an adlayer of atomic Cl on Si-terminated hexagonal MoSi2(10-11) (1.07 nm² cell) was studied in RPBE//rev-vdW-DF2 (remark: not checked against measurements; the surface itself rearranges; may be far too high, as forms that rebuild the surface were set aside), where its mean formation energy per adsorbate (11.2 per nm², against Cl2(g)) equals -1.15 eV, its mean formation energy per adsorbate (12.2 per nm², against Cl2(g)) equals -1.09 eV and its mean formation energy per adsorbate (14.1 per nm², against Cl2(g)) equals -0.82 eV.
an adlayer of CN on Mo(321) (1.11 nm² cell) was studied in RPBE//rev-vdW-DF2, where its mean formation energy per adsorbate (0.9 per nm², against CH4(g), NH3(g) and H2(g)) equals 1.09 eV, its mean formation energy per adsorbate (2.7 per nm², against CH4(g), NH3(g) and H2(g)) equals 1.06 eV, its mean formation energy per adsorbate (5.4 per nm², against CH4(g), NH3(g) and H2(g)) equals 1.14 eV, its mean formation energy per adsorbate (6.3 per nm², against CH4(g), NH3(g) and H2(g)) equals 1.25 eV, its mean formation energy per adsorbate (8.1 per nm², against CH4(g), NH3(g) and H2(g)) equals 1.54 eV and its mean formation energy per adsorbate (9.0 per nm², against CH4(g), NH3(g) and H2(g)) equals 1.66 eV.
an adlayer of TiCp on Si-terminated C49-TiSi2(021) (axes a < c < b) (1.36 nm² cell) was studied in RPBE//rev-vdW-DF2 (remark: not checked against measurements; lies above a mixture of thinner and denser layers in rev-vdW-DF2), where its mean formation energy per adsorbate (3.7 per nm², against Ti(s), CH4(g) and H2(g)) equals 5.43 eV.
the ruthenium (10-15) surface with adsorbed NH2 (1.35 nm² cell) was studied in rev-vdW-DF2, where its mean formation energy per adsorbate (13.3 per nm², against NH3(g) and H2(g)) equals -0.33 eV and its mean formation energy per adsorbate (14.8 per nm², against NH3(g) and H2(g)) equals -0.17 eV.